Computed values

PBE run on Sc3Ga2AlN6 [Cm] finished: smallest first-neighbour distance of scandium = 2.053 Å, d_max from Sc to its first coordination shell = 2.126 Å
PBE run on ordered Sc0.5Ga0.5N [C2/m] finished: smallest first-neighbour distance of scandium = 2.170 Å, d_max from Sc to its first coordination shell = 2.306 Å
LDA run on CsSc3Au2Te6 [C2/m] finished: smallest first-neighbour distance of scandium = 2.810 Å, d_max from Sc to its first coordination shell = 2.940 Å
PBEsol run on ordered Sc0.5In0.5N [C2/m] finished: smallest first-neighbour distance of scandium = 2.229 Å, d_max from Sc to its first coordination shell = 2.283 Å
PBEsol run on CoIr7Sc4 [C2/m] finished: smallest first-neighbour distance of scandium = 2.919 Å, d_max from Sc to its first coordination shell = 3.172 Å
PBE run on ScB2N3 [Cm] finished: smallest first-neighbour distance of scandium = 1.992 Å, d_max from Sc to its first coordination shell = 2.116 Å